DFT results

GGA-PBEsol predicts that CoMoW (P3m1) has a formation enthalpy of 0.32 eV atom⁻¹. PET-OMAD-S (machine-learned potential) predicts that Ag3Cd3Mg2 (P-6m2) has a V/N of 18.4 Å³/atom.